First-principles data

formula & system & functional & remark & site-to-site variation (1σ) in the O 1s core-level shift across 24 sites [eV] \\
\hline
amorphous oxide of In and Ga in the atomic ratio 1:5 & O atom (of those within 4 Å) whose 1s level changes most at an O vacancy holding one H (charge +1) & LAK ΔSCF on r2SCAN geometries & not checked against measurements; a learned potential made the glass; some sites aren't minima in HSE06; some sites include a lasting rearrangement of the glass & 0.33 \\